DFT results

Crystal; Case; Theory; Remark; Result
the reaction Al(N(CH3)2)Cl2* → AlCl2* + N(CH3)2* on Al/Ir-terminated IrAl(110); -; harmonic transition-state theory on RPBE//rev-vdW-DF2; -; "log10 kf(200 °C) in s⁻¹ 2.4; log10 kf(300 °C) in s⁻¹ 4.3; log10 kf(400 °C) in s⁻¹ 5.5; log10 of the backward rate constant in site⁻¹ s⁻¹ at 300 °C and unit coverages 6.7; log10 of the reactive sticking coefficient at 300 °C -4.3"
In-Zn-O in the amorphous phase (In:Zn at. ratio 1:1); "Zn atom (bonded to 4 O; 2.75 Å from the defect) at interstitial H (charge -1; as a hydroxyl; nearest metals Zn at 2.5 Å, Zn at 2.5 Å, Zn at 2.6 Å, In at 2.6 Å and In at 2.6 Å)"; r²SCAN; "such values missed their lab check; a learned potential made the glass; metals trap two of the electrons, and in HSE06 such forms are almost never as stable as charge +1"; "⁶⁷Zn quadrupole coupling C_Q (eQV_zz/h) 41.5 MHz; EFG asymmetry parameter η 0.19"
gaseous HfCl3(NH3); name: amminetrichlorohafnium; binary-encounter-Bethe (BEB) theory on Hartree-Fock orbitals with an ωB97M-V threshold; "not checked against measurements; Hartree-Fock's electronic state may differ from DFT's"; "σ_ion (total, electron impact, 50 eV) 15.8 Å²; σ_ion (total, electron impact, 70 eV) 16.5 Å²; σ_ion (total, electron impact, 100 eV) 15.9 Å²; σ_ion (total, electron impact, 200 eV) 12.4 Å²; σ_ion (total, electron impact, 500 eV) 7.15 Å²; σ_ion (total, electron impact, 1000 eV) 4.31 Å²"
gaseous NbO(OH); name: hydroxooxoniobium; ωB97M-V//ωB97X-D3(BJ); -; energy change of the cation on relaxation from the neutral geometry -0.16 eV